compound  case  theory  remark  result
silicon (amorphous, hydrogenated, 10 at.% H, cell formula H₁₂Si₁₀₈)  one Kr atom  transition-state theory on r2SCAN+rVV10  not checked against measurements; a learned potential made the glass; uncertain by an order of magnitude or more; a real film may be far more permeable; in some cells a lower path may be missing  5-cell median of log₁₀ permeability at 25 °C in the dilute limit, with permeability in mol·m/(m²·s·Pa) -97.8; 5-cell median of log₁₀ permeability at 200 °C in the dilute limit, with permeability in mol·m/(m²·s·Pa) -67.0; 5-cell median of log₁₀ permeability at 400 °C in the dilute limit, with permeability in mol·m/(m²·s·Pa) -51.4
Zr₂Al₂O₇ with an amorphous structure  one Ne atom, at one cell's bottleneck, in a ring of 3 Al, 2 Zr and 5 O atoms, centred 1.2 Å from the nearest atom of the undisturbed glass, closest contact Ne to O 2.11 Å  transition-state theory on r2SCAN+rVV10  not checked against measurements; a learned potential made the glass; bonds of the glass change; counted from a lower form of the glass; uncertain by an order of magnitude or more; a real film may be far more permeable  base-10 logarithm of the gas permeability of that cell in mol/(m·s·Pa) at 25 °C in the dilute limit -62.7; base-10 logarithm of the gas permeability of that cell in mol/(m·s·Pa) at 200 °C in the dilute limit -44.8; base-10 logarithm of the gas permeability of that cell in mol/(m·s·Pa) at 400 °C in the dilute limit -35.7
amorphous La2Si2O7  one N2 molecule, at one cell's bottleneck, centred 1.74 Å from the nearest atom of the undisturbed glass, closest contact N to O 2.43 Å  transition-state theory on r2SCAN+rVV10  not checked against measurements; a learned potential made the glass; bonds of the glass change; what the saddle joins is unconfirmed; a lower path may be missing; the top is approximate, as no saddle converged; uncertain by an order of magnitude or more; a real film may be far more permeable  base-10 logarithm of the gas permeability of that cell in mol/(m·s·Pa) at 25 °C in the dilute limit -57.8; base-10 logarithm of the gas permeability of that cell in mol/(m·s·Pa) at 200 °C in the dilute limit -42.3; base-10 logarithm of the gas permeability of that cell in mol/(m·s·Pa) at 400 °C in the dilute limit -34.3; base-10 logarithm of the gas permeability of that cell in mol/(m·s·Pa) at 900 °C in the dilute limit -26.2
ZnSnO₃ with an amorphous structure  one H2 molecule  transition-state theory on r2SCAN+rVV10  not checked against measurements; a learned potential made the glass; for the intact gas, which may also react with the glass; uncertain by an order of magnitude or more; a real film may be far more permeable; in some cells one of the path's saddles is unconfirmed, so the barrier may be too low, or a lower path may be missing, or the gas reacts beyond the saddle, or the energy may include a settling of the glass  3-cell median of log₁₀ permeability at 25 °C in the dilute limit, with permeability in mol·m/(m²·s·Pa) -44.1; 3-cell median of log₁₀ permeability at 200 °C in the dilute limit, with permeability in mol·m/(m²·s·Pa) -32.9; 3-cell median of log₁₀ permeability at 400 °C in the dilute limit, with permeability in mol·m/(m²·s·Pa) -27.2
CaMgSi₂O₆ with an amorphous structure  one H2O molecule, at one cell's bottleneck, centred 1.93 Å from the nearest atom of the undisturbed glass, closest contact H to O 1.53 Å  transition-state theory on r2SCAN+rVV10  not checked against measurements; a learned potential made the glass; bonds of the glass change; may hold only below about 10^-7 Pa; for the intact gas, which may also react with the glass; a lower path may be missing; uncertain by an order of magnitude or more; a real film may be far more permeable  base-10 logarithm of the gas permeability of that cell in mol/(m·s·Pa) at 25 °C in the dilute limit -20.7
Al₂SiO₅ with an amorphous structure  one H2O molecule, at one cell's bottleneck, in a ring of 5 Al, 3 Si and 8 O atoms, centred 1.45 Å from the nearest atom of the undisturbed glass, closest contact H to O 1.65 Å  transition-state theory on r2SCAN+rVV10  not checked against measurements; a learned potential made the glass; bonds of the glass change; for the intact gas, which may also react with the glass; one of the path's saddles is unconfirmed, so the barrier may be too low; a lower path may be missing; uncertain by an order of magnitude or more; a real film may be far more permeable  base-10 logarithm of the gas permeability of that cell in mol/(m·s·Pa) at 200 °C in the dilute limit -25.7; base-10 logarithm of the gas permeability of that cell in mol/(m·s·Pa) at 400 °C in the dilute limit -22.9; base-10 logarithm of the gas permeability of that cell in mol/(m·s·Pa) at 900 °C in the dilute limit -20.0
TiSi₂O₆ with an amorphous structure  one N2 molecule, at one cell's bottleneck, in a ring of 3 Ti, 3 Si and 6 O atoms, centred 2.08 Å from the nearest atom of the undisturbed glass, closest contact N to O 2.59 Å  transition-state theory on r2SCAN+rVV10  not checked against measurements; a learned potential made the glass; uncertain by an order of magnitude or more; a real film may be far more permeable  base-10 logarithm of the gas permeability of that cell in mol/(m·s·Pa) at 25 °C in the dilute limit -35.4; base-10 logarithm of the gas permeability of that cell in mol/(m·s·Pa) at 200 °C in the dilute limit -28.0; base-10 logarithm of the gas permeability of that cell in mol/(m·s·Pa) at 400 °C in the dilute limit -24.2; base-10 logarithm of the gas permeability of that cell in mol/(m·s·Pa) at 900 °C in the dilute limit -20.2
amorphous Ta2O5  one triplet O2 molecule, at one cell's bottleneck, in a ring of 6 Ta and 6 O atoms, centred 1.67 Å from the nearest atom of the undisturbed glass, closest contact O to O 2.32 Å  transition-state theory on r2SCAN+rVV10  not checked against measurements; a learned potential made the glass; bonds of the glass change; the search can miss sites where the gas takes an electron or reacts; uncertain by an order of magnitude or more; a real film may be far more permeable  base-10 logarithm of the gas permeability of that cell in mol/(m·s·Pa) at 25 °C in the dilute limit -50.3; base-10 logarithm of the gas permeability of that cell in mol/(m·s·Pa) at 200 °C in the dilute limit -37.6; base-10 logarithm of the gas permeability of that cell in mol/(m·s·Pa) at 400 °C in the dilute limit -31.0
Ta₃N₅ with an amorphous structure  one H2 molecule  transition-state theory on rev-vdW-DF2 on r2SCAN+rVV10 geometries  not checked against measurements; a learned potential made the glass; for the intact gas, which may also react with the glass; may be too low, as a cell with no path isn't counted; uncertain by an order of magnitude or more; a real film may be far more permeable  2-cell median of log₁₀ permeability at 25 °C in the dilute limit, with permeability in mol·m/(m²·s·Pa) -46.2; 2-cell median of log₁₀ permeability at 200 °C in the dilute limit, with permeability in mol·m/(m²·s·Pa) -34.2; 2-cell median of log₁₀ permeability at 400 °C in the dilute limit, with permeability in mol·m/(m²·s·Pa) -28.1
amorphous MgSiO3  one Ne atom, at one cell's bottleneck, in a ring of 4 Mg, 1 Si and 5 O atoms, centred 2.02 Å from the nearest atom of the undisturbed glass, closest contact Ne to Mg 2.27 Å  transition-state theory on r2SCAN+rVV10  not checked against measurements; a learned potential made the glass; bonds of the glass change; counted from a lower form of the glass; uncertain by an order of magnitude or more; a real film may be far more permeable  base-10 logarithm of the gas permeability of that cell in mol/(m·s·Pa) at 25 °C in the dilute limit -36.6; base-10 logarithm of the gas permeability of that cell in mol/(m·s·Pa) at 200 °C in the dilute limit -28.2; base-10 logarithm of the gas permeability of that cell in mol/(m·s·Pa) at 400 °C in the dilute limit -24.0; base-10 logarithm of the gas permeability of that cell in mol/(m·s·Pa) at 900 °C in the dilute limit -19.7
amorphous GeS2  one Kr atom  transition-state theory on rev-vdW-DF2 on r2SCAN+rVV10 geometries  not checked against measurements; a learned potential made the glass; uncertain by an order of magnitude or more; a real film may be far more permeable; in some cells what the saddle joins is unconfirmed, or the barrier is only a lower bound for its path  5-cell median of log₁₀ permeability at 25 °C in the dilute limit, with permeability in mol·m/(m²·s·Pa) -25.5; 5-cell median of log₁₀ permeability at 200 °C in the dilute limit, with permeability in mol·m/(m²·s·Pa) -21.3; 5-cell median of log₁₀ permeability at 400 °C in the dilute limit, with permeability in mol·m/(m²·s·Pa) -19.2
Hf₂Si₂O₅N₂ with an amorphous structure  one N2 molecule  transition-state theory on r2SCAN+rVV10  not checked against measurements; a learned potential made the glass; for the intact gas, which may also react with the glass; uncertain by an order of magnitude or more; a real film may be far more permeable; in some cells the barrier is only a lower bound for its path, or the gas is partly an ion, which semilocal DFT favours  5-cell median of log₁₀ permeability at 25 °C in the dilute limit, with permeability in mol·m/(m²·s·Pa) -61.6; 5-cell median of log₁₀ permeability at 200 °C in the dilute limit, with permeability in mol·m/(m²·s·Pa) -44.7; 5-cell median of log₁₀ permeability at 400 °C in the dilute limit, with permeability in mol·m/(m²·s·Pa) -36.1; 5-cell median of log₁₀ permeability at 900 °C in the dilute limit, with permeability in mol·m/(m²·s·Pa) -27.2
InGaZnO₄ with an amorphous structure  one Kr atom, at one cell's bottleneck, centred 1.64 Å from the nearest atom of the undisturbed glass, closest contact Kr to Zn 2.60 Å  transition-state theory on r2SCAN+rVV10  not checked against measurements; a learned potential made the glass; bonds of the glass change; the gas only turns or shifts at the saddle; one of the path's saddles is unconfirmed, so the barrier may be too low; a lower path may be missing; uncertain by an order of magnitude or more; a real film may be far more permeable  base-10 logarithm of the gas permeability of that cell in mol/(m·s·Pa) at 25 °C in the dilute limit -98.3; base-10 logarithm of the gas permeability of that cell in mol/(m·s·Pa) at 200 °C in the dilute limit -67.3; base-10 logarithm of the gas permeability of that cell in mol/(m·s·Pa) at 400 °C in the dilute limit -51.6
glassy SiO_x at x = 1.75 (Si₄₀O₇₀ structural model)  one HF molecule  transition-state theory on PBE0-D3(BJ) on r2SCAN+rVV10 geometries  not checked against measurements; the glass is a bond-switching model; uncertain by an order of magnitude or more; a real film may be far more permeable; in some cells one of the path's saddles is unconfirmed, so the barrier may be too low  5-cell median of log₁₀ permeability at 200 °C in the dilute limit, with permeability in mol·m/(m²·s·Pa) -17.9; 5-cell median of log₁₀ permeability at 400 °C in the dilute limit, with permeability in mol·m/(m²·s·Pa) -17.1; 5-cell median of log₁₀ permeability at 900 °C in the dilute limit, with permeability in mol·m/(m²·s·Pa) -16.1
GeSe₂ with an amorphous structure  one HF molecule, at one cell's bottleneck, centred 2.61 Å from the nearest atom of the undisturbed glass, closest contact H to Se 2.14 Å  transition-state theory on r2SCAN+rVV10  not checked against measurements; a learned potential made the glass; may hold only below about 10^4 Pa; uncertain by an order of magnitude or more; a real film may be far more permeable  base-10 logarithm of the gas permeability of that cell in mol/(m·s·Pa) at 25 °C in the dilute limit -15.0
GeSe with an amorphous structure  one Ar atom  transition-state theory on r2SCAN+rVV10  not checked against measurements; a learned potential made the glass; uncertain by an order of magnitude or more; a real film may be far more permeable; in some cells the top is approximate, as no saddle converged, or what the saddle joins is unconfirmed, or the barrier is only a lower bound for its path, or a lower path may be missing  5-cell median of log₁₀ permeability at 25 °C in the dilute limit, with permeability in mol·m/(m²·s·Pa) -40.1; 5-cell median of log₁₀ permeability at 200 °C in the dilute limit, with permeability in mol·m/(m²·s·Pa) -30.4; 5-cell median of log₁₀ permeability at 400 °C in the dilute limit, with permeability in mol·m/(m²·s·Pa) -25.5